Calculated properties

B2 TiRu, Ru-site Nb (Nb_Ru), 6.25% Nb doping
functional: DFT-r2SCAN
a: 3.076 Å
mean distance between the dopant and its 8 nearest neighbours: 2.679 Å
relative variation of the volume per atom: 0.930 %

trigonal IrAl₂ in P31m, no. 157, Al-site Sn (Sn_Al) (13-fold site), substitution level 1/36
functional: DFT-r2SCAN
a: 7.124 Å
c lattice constant: 2.983 Å
mean distance between the dopant and its 13 nearest neighbours: 2.855 Å
relative variation of the volume per atom: 0.921 %

monoclinic Cd₃Zn₅S₂Te₆ in Cm, no. 8
functional: DFT-r2SCAN
a: 29.19 Å
lattice parameter b: 4.307 Å
c lattice constant: 7.515 Å

CaLa2Se4 in P2/m, Ag substituting for Ca, 1 in 4
functional: DFT-r2SCAN
a: 7.045 Å
lattice parameter b: 4.401 Å
c lattice constant: 7.532 Å
mean distance between the dopant and its 6 nearest neighbours: 3.090 Å
relative variation of the volume per atom: -1.238 %